Simulation summary

## Al2BiO5 (C2/c, #15)
PBEsol results
E_form: -2.2 eV/atom